Simulation summary

Formula; Case; Theory; Remark; Result
the reaction SiClCH3* → CH3* + SiCl* on Si-terminated HfSi(210) (axes b < c < a); -; harmonic transition-state theory on RPBE//rev-vdW-DF2; -; "log10 of the forward rate constant in s⁻¹ at 200 °C -0.9; log10 of the forward rate constant in s⁻¹ at 300 °C 1.6; log10 of the forward rate constant in s⁻¹ at 400 °C 3.4; log10 of the reverse rate constant in s⁻¹ at 300 °C, per site at unit coverages 11.1"
SiH2I2* → SiH2I* + I* step on Si-terminated NiSi2(111) at a CH2CHCH2 precoverage of 5.2 nm⁻²; 1.15 nm² cell; harmonic transition-state theory on optB88-vdW//rev-vdW-DF2; "the same calculation in rev-vdW-DF2 missed its lab check on clean surfaces' barriers; the surface itself rearranges; the layer has a lower arrangement that the search missed; the barrier may be too high, as the path starts above the reactants' lowest state; the layer rearranges into a higher form than its reference, and a lower one may exist; the search may have missed a lower arrangement of the layer; only an estimate, as no saddle converged"; "log10 of the forward rate constant in s⁻¹ at 200 °C -6.4; log10 of the forward rate constant in s⁻¹ at 300 °C -3.0; log10 of the forward rate constant in s⁻¹ at 400 °C -0.7; log10 of the reverse rate constant in s⁻¹ at 300 °C, per site at unit coverages -2.5"
elementary step SiHCl3* → SiCl3* + H* on NiSi(111) (Ni/Si termination) precovered with 1.9 cyclopentadienyl (Cp) per nm²; 1.54 nm² cell; harmonic transition-state theory on r²SCAN+rVV10//rev-vdW-DF2; "the same calculation in rev-vdW-DF2 missed its lab check on clean surfaces' barriers; the saddle is mainly another motion than the bond's breaking; may be too fast, as any rise to the separated fragments isn't counted"; "log10 of the forward rate constant in s⁻¹ at 200 °C 9.7; log10 of the forward rate constant in s⁻¹ at 300 °C 10.1; log10 of the forward rate constant in s⁻¹ at 400 °C 10.4; log10 of the reactive uptake coefficient at 300 °C, excluding site blocking by the layer -1.8"
SiH3Cl(ads) → SiH3(ads) + Cl(ads) on iPr-dad-precovered (0.6 nm⁻²) Co/Si-terminated CoSi(100); 1.56 nm² cell, iPr-dad: 1,4-diisopropyl-1,4-diazabutadiene; harmonic transition-state theory on RPBE//rev-vdW-DF2; it may split as it lands; "log10 of the forward rate constant in s⁻¹ at 200 °C 7.6; log10 of the forward rate constant in s⁻¹ at 300 °C 8.5; log10 of the forward rate constant in s⁻¹ at 400 °C 9.2"
reaction Ru(C6H6)(chd)* → Ru(chd)* + C6H6* on Al-terminated RuAl(100) precovered with 6.2 CH3 per nm²; 1.61 nm² cell, chd: 1,3-cyclohexadiene; harmonic transition-state theory on optB88-vdW//rev-vdW-DF2; "the same calculation in rev-vdW-DF2 missed its lab check on clean surfaces' barriers; may be too fast, as any rise to the separated fragments isn't counted"; "log10 of the forward rate constant in s⁻¹ at 200 °C -6.5; log10 of the forward rate constant in s⁻¹ at 300 °C -3.3; log10 of the forward rate constant in s⁻¹ at 400 °C -1.0; log10 of the reactive uptake coefficient at 300 °C, excluding site blocking by the layer -12.7"
Cl transfer to the surface (Al(CH3)2Cl* → Al(CH3)2* + Cl*) on the Al-terminated Al3Ti(110) slab with a preadsorbed I layer of 6.4 atoms nm⁻²; 1.4 nm² cell; harmonic transition-state theory on optB88-vdW//rev-vdW-DF2; "the same calculation in rev-vdW-DF2 missed its lab check on clean surfaces' barriers; the surface itself rearranges; the layer rearranges into a lower form than its reference; an adsorbed state may be short-lived; the layer has a lower arrangement that the search missed; the saddle has no imaginary mode on a rigid slab; counts from the reactant's rearranged layer; the top may be too high, as its layer is in a higher form than the reactant's; may be too fast, as any rise to the separated fragments isn't counted"; "log10 of the forward rate constant in s⁻¹ at 200 °C 4.3; log10 of the forward rate constant in s⁻¹ at 300 °C 5.7; log10 of the forward rate constant in s⁻¹ at 400 °C 6.6"
N2H4* → NH2NH* + H* on Rh(111) with 2.5 nm⁻² of preadsorbed N,N'-dimethylacetamidinate; 1.57 nm² cell, Me-amd: N,N'-dimethylacetamidinate; harmonic transition-state theory on RPBE//rev-vdW-DF2; -; "log10 of the forward rate constant in s⁻¹ at 200 °C 4.5; log10 of the forward rate constant in s⁻¹ at 300 °C 5.9; log10 of the forward rate constant in s⁻¹ at 400 °C 6.9; log10 of the reverse rate constant in s⁻¹ at 300 °C, per site at unit coverages 4.7"
reaction RuF* → Ru* + F* on Ru/Si-terminated CsCl-type RuSi(110) precovered with 14.4 Ru per nm²; 0.97 nm² cell; harmonic transition-state theory on RPBE//rev-vdW-DF2; "the surface itself rearranges; the program warned about an electronic state"; "log10 of the forward rate constant in s⁻¹ at 200 °C 2.3; log10 of the forward rate constant in s⁻¹ at 300 °C 4.1; log10 of the forward rate constant in s⁻¹ at 400 °C 5.4; log10 of the reverse rate constant in s⁻¹ at 300 °C, per site at unit coverages 6.1"
conversion of Ni(CH3CH(CH2)NCHCHNCH(CH3)CH3) to Ni plus CH3CH(CH2)NCHCHNCH(CH3)CH3 (all adsorbed) on a NiAl(100) slab terminated by Al atoms; -; harmonic transition-state theory on RPBE//rev-vdW-DF2; -; "log10 of the forward rate constant in s⁻¹ at 200 °C 2.7; log10 of the forward rate constant in s⁻¹ at 300 °C 4.5; log10 of the forward rate constant in s⁻¹ at 400 °C 5.7; log10 of the reverse rate constant in s⁻¹ at 300 °C, per site at unit coverages 0.9"
bond-breaking step RuCl₄* → RuCl₃* + Cl* on chlorine-precovered ruthenium (0001), 5.9 Cl nm⁻²; surface cell area 1.02 nm²; harmonic transition-state theory on optB88-vdW//rev-vdW-DF2; "the same calculation in rev-vdW-DF2 missed its lab check on clean surfaces' barriers; an adsorbed state may be short-lived; the barrier may be too high, as the path starts above the reactants' lowest state; only an estimate, as no saddle converged; may be too fast, as any rise to the separated fragments isn't counted"; "log10 of the forward rate constant in s⁻¹ at 200 °C 6.7; log10 of the forward rate constant in s⁻¹ at 300 °C 7.7; log10 of the forward rate constant in s⁻¹ at 400 °C 8.5"
the reaction AlH3(N(CH3)3)* → AlH3* + N(CH3)3* on Al/Cu-terminated η2-CuAl(001) (axes b < c < a); -; harmonic transition-state theory on RPBE//rev-vdW-DF2; the saddle has no imaginary mode on a rigid slab; "log10 of the forward rate constant in s⁻¹ at 200 °C 0.6; log10 of the forward rate constant in s⁻¹ at 300 °C 2.9; log10 of the forward rate constant in s⁻¹ at 400 °C 4.5; log10 of the reverse rate constant in s⁻¹ at 300 °C, per site at unit coverages 3.9; log10 of the reactive sticking coefficient at 300 °C -4.5"
the reaction Ir(C2H4)2(acac)* → Ir(CH3C(O)CC(CH3)O)(C2H4)2* + H* on Ir(111) precovered with 7.4 Si per nm²; 1.61 nm² cell, acac: acetylacetonate; harmonic transition-state theory on r²SCAN+rVV10//rev-vdW-DF2; "the same calculation in rev-vdW-DF2 missed its lab check on clean surfaces' barriers; may be too fast, as any rise to the separated fragments isn't counted"; "log10 of the forward rate constant in s⁻¹ at 200 °C -0.3; log10 of the forward rate constant in s⁻¹ at 300 °C 1.9; log10 of the forward rate constant in s⁻¹ at 400 °C 3.6; log10 of the reactive sticking coefficient at 300 °C 0.0"
dissociation of adsorbed AlH(CH3)2 into adsorbed AlH(CH3) and CH3 on Al-terminated Al3Ta(110) with 7.2 preadsorbed Br atoms per nm²; 1.4 nm² cell; harmonic transition-state theory on optB88-vdW//rev-vdW-DF2; "the same calculation in rev-vdW-DF2 missed its lab check on clean surfaces' barriers; the surface itself rearranges; the layer rearranges into a lower form than its reference; the layer has a lower arrangement that the search missed; counts from the reactant's rearranged layer; the top may be too high, as its layer is in a higher form than the reactant's; may include a further rebuilding of the surface"; "log10 of the forward rate constant in s⁻¹ at 200 °C 3.7; log10 of the forward rate constant in s⁻¹ at 300 °C 5.0; log10 of the forward rate constant in s⁻¹ at 400 °C 6.0"
reaction SiH4* + F* → SiH3* + HF* on Si-terminated MnP-type RhSi(011) (axes b < a < c) precovered with 10.1 F per nm²; 1.58 nm² cell; harmonic transition-state theory on r²SCAN+rVV10//rev-vdW-DF2; "the same calculation in rev-vdW-DF2 missed its lab check on clean surfaces' barriers; the surface itself rearranges; the layer rearranges into a lower form than its reference; an adsorbed state may be short-lived; it may split as it lands; the layer has a lower arrangement that the search missed; the barrier may be too high, as the path starts above the reactants' lowest state; may include a further rebuilding of the surface"; "log10 of the forward rate coefficient in s⁻¹ per surface site at 200 °C, for unit coverages of the reactants -12.2; log10 of the forward rate coefficient in s⁻¹ per surface site at 300 °C, for unit coverages of the reactants -7.9; log10 of the forward rate coefficient in s⁻¹ per surface site at 400 °C, for unit coverages of the reactants -4.8"
CH3I* → CH3* + I* on θ-CuAl2(101) (Al/Cu-terminated); -; harmonic transition-state theory on rev-vdW-DF2; this method missed its lab check on barriers; "log10 of the forward rate constant in s⁻¹ at 200 °C 6.2; log10 of the forward rate constant in s⁻¹ at 300 °C 7.2; log10 of the forward rate constant in s⁻¹ at 400 °C 8.0; log10 of the reverse rate constant in s⁻¹ at 300 °C, per site at unit coverages -7.3; log10 of the reactive sticking coefficient at 300 °C -4.0"
the reaction TiI4* + SiI3* → TiI3* + SiI4* on Si/Ti-terminated Ti5Si3(0001); -; harmonic transition-state theory on rev-vdW-DF2; "this method missed its lab check on barriers; the program warned about an electronic state; the barrier may be far too high, as the path may not begin at the reactant's lowest pose"; "log10 of the forward rate coefficient in s⁻¹ per surface site at 200 °C, for unit coverages of the reactants -22.8; log10 of the forward rate coefficient in s⁻¹ per surface site at 300 °C, for unit coverages of the reactants -16.6; log10 of the forward rate coefficient in s⁻¹ per surface site at 400 °C, for unit coverages of the reactants -12.2; log10 of the reverse rate constant in s⁻¹ at 300 °C, per site at unit coverages -5.5"